{"formula": "hydroxylated (101) face of α-cristobalite (SiO2) bearing 4.9 Q³ silanols per nm²", "case": "etch step (*O)3SiBr + HF(g) → (*O)3SiF + HBr(g) (HF replacing Br), simulation cell of 1.63 nm²", "xc": "HSE06-D3(BJ)//r²SCAN+rVV10 with a ωB97M-V cluster correction", "remark": "not checked against measurements", "E_ads of the reactant (negative if bound) [eV]": -0.52, "ΔE (separated reactants → separated products) [eV]": -0.52, "E(adsorbed products) − E(separated reactants) [eV]": -0.82, "desorption energy of the gas-phase product [eV]": 0.31}
{"formula": "Si(100)-(2×1), with one F on each dimer atom", "case": "etch step (*O)(*Si)(*SiF)SiF + HF(g) → (*O)(*Si)SiF2 + *SiHF (HF breaking the Si-Si dimer bond; O inserted in one of its back bonds), 1.18 nm² cell", "xc": "HSE06-D3(BJ)//r²SCAN+rVV10", "remark": "not checked against measurements", "E_ads of the reactant (negative if bound) [eV]": -0.27, "energy of the product state with respect to the non-interacting reactants [eV]": -1.77}
{"formula": "clean Si(001)-2×1, with its top two layers of Ge", "case": "reaction PH3(g) → PH2* + H* (dissociative adsorption) at the two atoms of one dimer (bare Ge and bare Ge), 2.36 nm² cell", "xc": "RPBE//r²SCAN+rVV10", "remark": "not checked against measurements", "reactant adsorption energy (negative if bound) [eV]": -0.38, "overall reaction energy, from the separated reactants to the product [eV]": -0.78}
{"formula": "otherwise H-covered 4H-SiC(000-1) with bilayer steps", "case": "reaction H2(g) + Cl* → H* + HCl(g) (exchange with a surface group; the two bonds swap partners) at a surface Si atom at a step's edge, a neighbouring Si bears H, 2.62 nm² cell", "xc": "r²SCAN+rVV10", "remark": "not checked against measurements", "reactant adsorption energy (negative if bound) [eV]": -0.04, "ΔE_rxn from the separated reactants to the separated products [eV]": 1.02, "reaction energy to the adsorbed product state, referenced to the separated reactants, before desorption [eV]": 0.74, "E_des of the gaseous product [eV]": 0.28}